DFT results

F-covered Si(100)-p(2×1) with all dimers doubly occupied (one F per dimer Si), C atom (bonded to 3 H and N; one of 2 alike) of intact adsorbed HNMe2, adsorbed at a surface density of 0.85 × 10¹⁴ per cm² by PBEsol ΔSCF on r²SCAN+rVV10 geometries (remark: not checked against measurements) -> core-level C 1s binding-energy shift (relative to C bonded to 3 H and N in gaseous HNMe2) 0.28 eV
bare monoclinic HfO2(001), C atom (bonded to H, N and C; one of 2 alike) of intact adsorbed pyridine, coverage 0.95 per nm² by HSE06 ΔSCF on r²SCAN+rVV10 geometries (remark: not checked against measurements; the surface is metastable, as it has a lower form; a bond of the surface opens) -> core-level C 1s binding-energy shift (relative to C bonded to H, N and C in gaseous pyridine) 0.48 eV
bare Cu(111), C atom (in C5CrO5; bonded to O and Cr) of reacted Cr(CO)6 (split into C5CrO5 (on Cu) and CO (on Cu)), coverage 1.14 per nm² by RPBE ΔSCF on r²SCAN+rVV10 geometries (remark: not checked against measurements; other products may be lower; a charge-transfer final state, so the main line may lie higher) -> XPS chemical shift of C 1s vs. C bonded to O and Cr in the free Cr(CO)6 molecule, corrected by adding the adsorbate-free surface's work function -2.69 eV
bare Ir(111), C atom (in C4H10NSi; bonded to 3 H and C; one of 2 alike) of reacted SiH3(NEt2) (split into C4H10NSi (on Ir) and 3 × H (on Ir)), coverage 0.98 per nm² by RPBE ΔSCF on r²SCAN+rVV10 geometries (remark: not checked against measurements; other products may be lower; the hole is probably overscreened in this small cell; a charge-transfer final state, so the main line may lie higher) -> core-level C 1s binding-energy shift (relative to C bonded to 3 H and C in gaseous SiH3(NEt2), after adding the adsorbate-free surface's work function) -0.39 eV
H-terminated Si0.5Ge0.5(100)-(2×1) (one H per dimer atom), C atom (in C2H5; bonded to 3 H and C) of reacted ZnEt2 (split into C2H5Zn (on Ge) and C2H5 (on Si)), adsorbed at a surface density of 0.82 × 10¹⁴ per cm² by r²SCAN ΔSCF on r²SCAN+rVV10 geometries (remark: not checked against measurements; one random arrangement of the alloy; other products may be lower) -> core-level C 1s binding-energy shift (relative to C bonded to 3 H and C in gaseous ZnEt2) -0.64 eV, initial-state part of the C 1s shift (relative to C bonded to 3 H and C in gaseous ZnEt2) 0.86 eV, final-state (screening) part of the C 1s shift (relative to C bonded to 3 H and C in gaseous ZnEt2) -1.50 eV
hydroxyl-covered hexagonal La2O3(0001) bearing 10.0 OH groups per square nanometer, C atom (in C2H5S; bonded to 3 H and C) of reacted EtSH (split into C2H5S (on La) and H (on O)), adsorbed at a surface density of 0.83 × 10¹⁴ per cm² by r²SCAN ΔSCF on r²SCAN+rVV10 geometries (remark: not checked against measurements; one of several forms of this termination; the surface is metastable, as it has a lower form; other products may be lower; a little less sure, as it converged slowly) -> C 1s core-level shift vs. C bonded to 3 H and C in gaseous EtSH -2.09 eV, final-state (screening) part of the C 1s shift (relative to C bonded to 3 H and C in gaseous EtSH) -1.27 eV
bare Rh(111), C atom (in C6H5CoO; bonded to H, 2 C and Co; one of 5 alike) of the adsorbed product of the step CoCp(CO)2 → Co(C5H5)(CO)* + CO*, coverage 1.01 per nm² by RPBE ΔSCF on r²SCAN+rVV10 geometries (remark: not checked against measurements; the product may have lower forms; a charge-transfer final state, so the main line may lie higher) -> core-level C 1s binding-energy shift (relative to C bonded to H, 2 C and Co in gaseous CoCp(CO)2, after adding the adsorbate-free surface's work function) -1.44 eV
bare (010) surface of NiSi (space group Pnma, b < a and b < c), C atom (bonded to 3 H and C; 3.0 Å above the adsorbate-free surface's top heavy atom; one of 2 alike) of intact adsorbed AlEt3, adsorbed at a surface density of 0.89 × 10¹⁴ per cm² by r²SCAN ΔSCF on r²SCAN+rVV10 geometries (remark: not checked against measurements; the thin slab distorts; the surface is metastable, as it has a lower form; at best metastable, as a reacted form is lower) -> core-level C 1s binding-energy shift (relative to C bonded to 3 H and C in gaseous AlEt3, after adding the adsorbate-free surface's work function) -1.49 eV, initial-state part of the C 1s shift (relative to C bonded to 3 H and C in gaseous AlEt3, after adding the adsorbate-free surface's work function) 0.60 eV, final-state (screening) part of the C 1s shift (relative to C bonded to 3 H and C in gaseous AlEt3, after adding the adsorbate-free surface's work function) -2.09 eV
clean MgO(100) surface, C atom (bonded to H, N and 2 C; one of 2 alike) of intact adsorbed SiH3(NiPr2), adsorbed at a surface density of 0.71 × 10¹⁴ per cm² by PBEsol ΔSCF on r²SCAN+rVV10 geometries (remark: not checked against measurements) -> core-level C 1s binding-energy shift (relative to C bonded to H, N and 2 C in gaseous SiH3(NiPr2)) -1.59 eV
hydroxylated α-Al2O3(0001) (15.3 bridging OH/nm²), C atom (in C8H10O2Ru; bonded to O and Ru; one of 2 alike) of the adsorbed product of the step Ru(dmbd)(CO)3 → Ru(dmbd)(CO)2* + CO (dmbd = 2,3-dimethylbutadiene), adsorbed at a surface density of 0.73 × 10¹⁴ per cm² by PBEsol ΔSCF on r²SCAN+rVV10 geometries (remark: not checked against measurements; the product may have lower forms) -> core-level C 1s binding-energy shift (relative to C bonded to O and Ru in gaseous Ru(dmbd)(CO)3) -1.56 eV
hydroxyl-terminated wurtzite ZnO(0001) with bridging OH at a surface density of 5.6 nm⁻², C atom (bonded to 2 H, O and C) of intact adsorbed EtOH, adsorbed at a surface density of 0.92 × 10¹⁴ per cm² by r²SCAN ΔSCF on r²SCAN+rVV10 geometries (remark: not checked against measurements; the slab has an unscreened polarization field; at best metastable, as a reacted form is lower; a bond of the surface opens) -> core-level C 1s binding-energy shift (relative to C bonded to 2 H, O and C in gaseous EtOH) -2.27 eV, initial-state part of the C 1s shift (relative to C bonded to 2 H, O and C in gaseous EtOH) -0.74 eV, final-state (screening) part of the C 1s shift (relative to C bonded to 2 H, O and C in gaseous EtOH) -1.53 eV
bare InP(110), C atom (in C2H6N; bonded to 3 H and N; one of 2 alike) of the adsorbed product of the step SiMe3(NMe2) → SiMe3* + NMe2*, coverage 0.68 per nm² by HSE06 ΔSCF on r²SCAN+rVV10 geometries (remark: not checked against measurements; the product may have lower forms) -> C 1s core-level shift (CLS) from the C site with 3 H and one N as nearest neighbors in an isolated DMATMS molecule -1.63 eV